Calculated properties

formula & symmetry & system & functional & remark & net p-electron spin within the atom's projector augmented-wave sphere [electrons] \\
\hline
alpha-alumina & R-3c, rhombohedral & As_Al, charge -3, spin 1/2, about C1 symmetry, nucleus: O with 3 Al at 1.81 to 1.85 Å and 1 As at 1.99 Å, 1.99 Å from the atom with the most spin & hybrid DFT (HSE06) & this charge is never the stable one & 0.042 \\